Calculations on CH3C(C)CHC(CH2)CH2(a) → CH3C(C)CC(CH2)CH2(a) + H(a) on the Ru(10-15) facet with rev-vdW-DF2 yield a length of the breaking C-H bond in the transition state of 1.64 angstrom, an absolute value of the transition-state imaginary frequency, frozen slab of 846 cm⁻¹, a q_ads(TS), net Bader charge of -1.19 e and an E_ZPE(TS) − E_ZPE(IS) of -0.19 eV.
Calculations on the reaction Mo(N(CH3)2)4* → Mo(CH3NCH2)(N(CH3)2)3* + H* on Mo(110) precovered with 3.4 N(CH3)2 per nm² (1.75 nm² cell) with rev-vdW-DF2 (remark: the barrier may be too low, as DFT didn't follow the whole path) yield a length of the breaking C-H bond in the transition state of 1.48 angstrom, an absolute value of the transition-state imaginary frequency, frozen slab of 864 cm⁻¹, a q_ads(TS), net Bader charge of -1.15 e and an E_ZPE(TS) − E_ZPE(IS) of -0.14 eV.